Q: What does PBEsol+DMFT at 600 K give for Be2CoS3 (I-4m2) (double counting: following, kelvin: 600)?
A: The spectral weight on magnetic ions normalised to the total at the poorer edge of the DMFT energy gap, assigned 0 if there is no gap or a broad band sets it is 44 %.

Task: estimate the PBEsol+DMFT at 600 K with a fixed double counting result for Y2Mn2GaSi (P4mm, No. 99) (double counting: fixed, kelvin: 600).
Answer: spectral weight on magnetic ions normalised to the total at the poorer edge of the DMFT energy gap, assigned 0 if there is no gap or a broad band sets it 0.0 %